Calculated properties

Compound & Space group & Case & Method & Result \\
\hline
alpha-quartz SiO2 & P3221 & C on Si's site next to F on O's site, charge -1, C1 symmetry, local vibrational mode: the 2nd highest of 3, in a phonon gap & r²SCAN & polar angle θ of the displacement relative to c (defect C) 52 ° \\
hexagonal GaN & - & nitrogen self-interstitial adjacent to an interstitial hydrogen atom, charge +1, C1 symmetry, local vibrational mode: the 6th highest of 7, in a phonon gap & r²SCAN & polar angle θ of the displacement relative to c (defect N) 56 ° \\